a 2-atom Re cluster on graphene (lowest heaped or upright form) was studied in r2SCAN+rVV10, where its shortest Re-Re internuclear distance in the cluster equals 2.13 Å, its distance to the nearest surface C atom equals 2.27 Å, its cluster charge by Bader (QTAIM) partitioning equals 0.60 e, its sum of the Hirshfeld spin moments of the cluster atoms equals 1.9 Bohr magnetons and its E<sub>adh</sub> (vs. isolated cluster at its as-adsorbed geometry, positive if bound) equals 1.99 eV.